HSE06 run on monoclinic Na18AuV5Cl36 in P2/m, #10 finished: formation energy = -1.76 eV atom⁻¹
r2SCAN run on hexagonal Al3Mo8N16 in P63/mmc, #194 finished: formation energy = -0.69 eV atom⁻¹
r²SCAN+U run on monoclinic Ra2Fe2GeO7 in P21, #4 finished: ρ = 6.04 g/cm³, formation energy with respect to competing phases = 9 meV/atom
r2SCAN run on orthorhombic Pd2PtSi in Pnma, #62 finished: formation energy = -0.60 eV atom⁻¹